First-principles data

Na2SiO3 (space group Cmc21, No. 36) / HSEsol / ΔH_f: -2.48 eV per atom; vs experiment: formation enthalpy -1554.9 kJ/mol (298 K)
ZnBeS2 (space group R3m, No. 160) / DFT (r2SCAN) / ΔH_f: -1.05 eV per atom
MgV5O10 (space group P-1) / DFT (r2SCAN) / ΔH_f: -2.71 eV per atom
CaCu3MnRu3O12 (space group R-3, No. 148) / DFT (r2SCAN) / ΔH_f: -1.41 eV per atom
KCuO (space group I4/mmm) / r2SCAN+U / ΔH_f: -1.15 eV per atom
Zn3BeS4 (space group I-42m, No. 121) / r2SCAN+rVV10 / ΔH_f: -1.03 eV per atom
NbMo7F48 (space group Immm, No. 71) / HSE06+D3 / ΔH_f: -2.44 eV per atom
BaPd5As2 (space group Immm, No. 71) / DFT (r2SCAN) / ΔH_f: -0.61 eV per atom